| crystal | case | theory | result |
|---|---|---|---|
| CO on F/Ru(0001) at an F precoverage of 11.8 atoms/nm² | 1.02 nm² cell | rev-vdW-DF2 | shortest C-Ru distance (adsorbate C, surface Ru) 1.97 angstrom; internal C-O bond length of the adsorbate 1.14 angstrom |
| CHNC(ads) on RuAl(110) with Al/Ru termination | - | rev-vdW-DF2 | shortest C-Ru distance (adsorbate C, surface Ru) 1.84 angstrom; shortest C-Al distance (adsorbate C, surface Al) 2.52 angstrom; maximum C-N bond length within the adsorbate 1.36 angstrom; internal C-H bond length of the adsorbate 1.11 angstrom |